Calculated properties

tetragonal Li1 O4 Rb1 W1 (I$\bar{4}$) by r2SCAN meta-GGA → electron effective mass m* 0.72 m0
monoclinic ordered MgSe$_{0.125}$S$_{0.125}$Te$_{0.75}$ (Pm) by optB86b-vdW (remark: doubtful: it includes the strain energy of another functional's geometry) → formation energy per atom -1.00 eV/atom
Ga2S2Te (I41md) by PET-OMAD-S (machine-learned potential) (remark: without LO-TO splitting) → highest-frequency Γ mode without LO–TO splitting 373 cm-1
VMo5Ge2 (P-4m2) by DFT (PBEsol) → average volume per atom 14.5 A^3/atom
tetragonal Ag1 Po1 Rb1 (P4/nmm) by PET-MAD-S 1.6 (machine-learned potential) → isotropic shear modulus μ (Hill approximation) 9.84 GPa, Young's modulus (Voigt–Reuss–Hill average) 25.61 GPa, elastic tensor component C$_{11}$ 39.15 GPa, elastic tensor component C$_{12}$ 8.32 GPa, elastic tensor component C$_{13}$ 16.38 GPa, elastic tensor component C$_{33}$ 32.79 GPa
orthorhombic B2 Ga3 Sb5 (Imm2) by r2SCAN meta-GGA → calculated band-gap energy 0.30 eV
orthorhombic Ca4 O8 Si1 Ti1 (Cmmm) by DFT (PBEsol) → direction-averaged optical dielectric constant 4.510, isotropically averaged refractive index n(λ → ∞) 2.124
Ta2Hf2GeSi (P4mm) by r2SCAN meta-GGA → lowest optical phonon frequency at Γ (imaginary shown as negative) 36.58 cm-1
tetragonal Bi1 Cl2 La1 O2 (P4mm) by PET-OMAD-S (machine-learned potential) → B$_{0}$ 55 GPa
orthorhombic ordered SrSe$_{0.8}$Te$_{0.2}$ (Immm), uniaxial strain ε = +3.6% along [001] by optB88-vdW → energy difference ΔE with respect to the unstrained lattice 7.659 meV/atom, σ$_{uniaxial}$ (tensile > 0) 2.115 GPa
trigonal ordered Na$_{0.5}$Li$_{0.5}$BeAs (P$\bar{3}$m1) by PET-OMat-S (machine-learned potential) → average volume per atom 17.3 A^3/atom
trigonal dititanium nitride (Ti$_{2}$N) (P$\bar{3}$m1) by HSE03 (remark: without LO-TO splitting) → highest-frequency Γ mode without LO–TO splitting 584 cm-1
CaZn2GeSi (I-4m2) by SevenNet-0 (machine-learned potential) → average volume per atom 19.2 A^3/atom
tetragonal Ir1 Mo2 Rh1 (P4/mmm), biaxially strained by +0.8% in the (001) plane by r2SCAN meta-GGA → near-Fermi-level density of states (DOS, window half-width ≈ 0.2 eV) 0.488 states/eV per atom, avg. Fermi velocity v$_{F}$ 7.242 10⁵ m/s, energy difference ΔE with respect to the unstrained lattice 2.950 meV/atom, mean in-plane stress σ$_{∥}$ (positive = tensile) 4.260 GPa
Ca4PI5 (C2/m) by r2SCAN meta-GGA → formation energy per atom -1.90 eV/atom
rhombohedral ordered Mg$_{0.5}$Zn$_{0.5}$O (R3m) by G0W0+BSE → 589 nm refractive index with excitonic contributions included 1.948
SnPbGe3Si3 (Pm) by PBEsol+SOC → near-Fermi-level density of states (DOS, window half-width ≈ 0.2 eV) 0.072 states/eV per atom
hexagonal Co1 Hf1 P1 (P$\bar{6}$2m) by MACE-MPA-0 (machine-learned potential) → average volume per atom 13.6 A^3/atom
monoclinic ordered In$_{0.2}$Ga$_{0.8}$P$_{0.2}$As$_{0.8}$ (Cm) by r²SCAN+D3(BJ)+SOC (remark: doubtful: it includes the strain energy of another functional's geometry) → formation energy per atom -0.43 eV/atom
tetragonal Co1 Ga3 Ni2 (P4/mmm), under 6 GPa pressure by AM05 → average volume per atom 11.3 A^3/atom
full-Heusler Sr$_{2}$AuBi by r2SCAN meta-GGA → ρ$_{calc}$ 7.633 g/cm3, mean nearest-neighbour (NN) spacing 3.450 angstrom, unit cell dimension a 7.967 angstrom, average distance from the Bi site to its 8 nearest neighbors 3.450 angstrom
LiCd2GaTe4 (I-42m), at 6 GPa by DFT (PBEsol) → average volume per atom 27.9 A^3/atom
triclinic F4 N2 V1 (P$\bar{1}$) by DFT-LDA → largest single-site spin moment (m$_{max}$) 0.984 μB
tetragonal Ga1 Ni1 Ta1 (I4mm) by optPBE-vdW → near-Fermi-level density of states (DOS, window half-width ≈ 0.2 eV) 0.539 states/eV per atom, avg. Fermi velocity v$_{F}$ 4.595 10⁵ m/s, orientationally averaged unscreened plasma frequency 4.828 eV, in-plane Drude plasma frequency 4.758 eV, unscreened plasma frequency along c 4.964 eV, orientationally averaged ρλ figure of merit 10.95 10⁻¹⁶ Ω m²